First-principles data

rev-vdW-DF2 predicts that SiHCl2 adsorbed on Si-terminated tetragonal WSi2(112) precovered with 4.0 N(CH3)2 per nm² (1.24 nm² cell) (remark: this method missed its lab check on clean surfaces) has a formation energy referenced to gas-phase HCl, SiH<sub>4</sub> and H<sub>2</sub> of -2.02 eV.
LAK on r2SCAN geometries gives an O atom (bonded to 2 In and 2 Ga; 3.17 Å from the defect) at interstitial H (charge -1; as H on metal; nearest metals Ga at 1.7 Å, In at 2.1 Å, Zn at 3.5 Å, Ga at 3.6 Å and Ga at 3.8 Å) in amorphous In-Ga-Zn oxide (In:Ga:Zn = 1:2:1) (remark: such values missed their lab check; a learned potential made the glass; usually not the lowest form at this charge; includes a lasting rearrangement of the glass) a ¹⁷O NMR quadrupolar coupling parameter C_Q of -1.72 MHz.